Computed values

crystal & system & method & remark & q_Al (IAO, ground state) [e] \\
\hline
Al2O3 on indium-terminated (001) InP & Al atom (bonded to 4 O at 1.75 to 1.82 Å; 6.2 Å into the amorphous Al2O3 from the interface) in a stack & HSE06 & one small model of the interface & 1.36 \\